AlB2-type CaGa2 in P6/mmm
functional: DFT (r2SCAN)
interband part of Im ε(ω) at a photon energy of 3 eV: 11
interband part of Im ε(ω) at a photon energy of 5 eV: 6.9

La3O4Te in P4/mmm
functional: DFT (r2SCAN)
interband part of Im ε(ω) at a photon energy of 0.5 eV: 13
interband part of Im ε(ω) at a photon energy of 0.75 eV: 4.6
interband part of Im ε(ω) at a photon energy of 1 eV: 2.8
interband part of Im ε(ω) at a photon energy of 1.25 eV: 1.7
interband part of Im ε(ω) at a photon energy of 1.5 eV: 0.98
interband part of Im ε(ω) at a photon energy of 2 eV: 0.50

CaRhP in I41md
functional: DFT (r2SCAN)
interband part of Im ε(ω) at a photon energy of 0.5 eV: 53
interband part of Im ε(ω) at a photon energy of 0.75 eV: 27
interband part of Im ε(ω) at a photon energy of 1 eV: 23
interband part of Im ε(ω) at a photon energy of 1.25 eV: 27
interband part of Im ε(ω) at a photon energy of 1.5 eV: 24
interband part of Im ε(ω) at a photon energy of 2 eV: 15

Sr2AuZn4Sn3 in P-4m2
functional: DFT (r2SCAN)
interband part of Im ε(ω) at a photon energy of 0.5 eV: 31
interband part of Im ε(ω) at a photon energy of 0.75 eV: 27
interband part of Im ε(ω) at a photon energy of 1 eV: 21
interband part of Im ε(ω) at a photon energy of 1.25 eV: 16
interband part of Im ε(ω) at a photon energy of 1.5 eV: 15
interband part of Im ε(ω) at a photon energy of 2 eV: 24

Sc2CSe in R-3m
functional: DFT (r2SCAN)
interband part of Im ε(ω) at a photon energy of 3 eV: 7.6
interband part of Im ε(ω) at a photon energy of 5 eV: 9.2

Ba2Cu4Sb3As in P-4m2
functional: DFT (r2SCAN)
interband part of Im ε(ω) at a photon energy of 3 eV: 15
interband part of Im ε(ω) at a photon energy of 5 eV: 7.4

SrMgAgSn2 in I-4m2
functional: DFT (r2SCAN)
interband part of Im ε(ω) at a photon energy of 3 eV: 12
interband part of Im ε(ω) at a photon energy of 5 eV: 5.9

ScCuIn2 in Cmcm
functional: DFT (r2SCAN)
interband part of Im ε(ω) at a photon energy of 3 eV: 22
interband part of Im ε(ω) at a photon energy of 5 eV: 7.7

YPd15In4 in P4/mmm
functional: DFT (r2SCAN)
interband part of Im ε(ω) at a photon energy of 3 eV: 12
interband part of Im ε(ω) at a photon energy of 5 eV: 6.3

Ti4Rh2N in Fd-3m
functional: DFT (r2SCAN)
interband part of Im ε(ω) at a photon energy of 3 eV: 27
interband part of Im ε(ω) at a photon energy of 5 eV: 11

Zr2Ir3Al in P63/mmc
functional: DFT (r2SCAN)
interband part of Im ε(ω) at a photon energy of 3 eV: 18
interband part of Im ε(ω) at a photon energy of 5 eV: 9.2

EuNi2P2 in I4/mmm
functional: DFT (r2SCAN)
interband part of Im ε(ω) at a photon energy of 0.5 eV: 55
interband part of Im ε(ω) at a photon energy of 0.75 eV: 42
interband part of Im ε(ω) at a photon energy of 1 eV: 26
interband part of Im ε(ω) at a photon energy of 1.25 eV: 19
interband part of Im ε(ω) at a photon energy of 1.5 eV: 16
interband part of Im ε(ω) at a photon energy of 2 eV: 13